An O atom (bonded to 3 In and 1 Zn at 2.00 to 2.20 Å) in glassy InGaZnO<sub>4</sub> (defect-free, quenched sample 2) was studied in LAK on r2SCAN geometries (remark: such values missed their lab check; a learned potential made the glass), where its ¹⁷O NMR quadrupolar coupling parameter C_Q equals -1.46 MHz.